Calculated properties

[optB88-vdW//rev-vdW-DF2] dissociation step *SiH₂OH → *SiH₂ + *OH on the (321) facet of Mo (remark: the same calculation in rev-vdW-DF2 missed its lab check): activation barrier from the adsorbed reactant = 0.36 eV
[rev-vdW-DF2] H-transfer step from adsorbed CH₃NH₂ to the Ru(0001) surface, CH₃NH₂* → CH₂NH₂* + H* (remark: this method missed its lab check): activation barrier from the adsorbed reactant = 0.70 eV, energy of the transition state relative to the gas-phase reactant = -0.68 eV